Calculated properties

PBE run on indium aluminum nitride (InAlN2) [Pmc21] finished: lattice constant a = 3.321 Å, lattice constant b = 5.812 Å, lattice constant c = 5.420 Å
PBEsol run on Si3CGe2 [I-4m2], B(C) center, 1/5 substitution finished: lattice constant a = 3.607 Å, lattice constant c = 15.81 Å, mean distance from the doped site to its 4 nearest neighbours = 2.127 Å, change in volume per atom = 1.096 %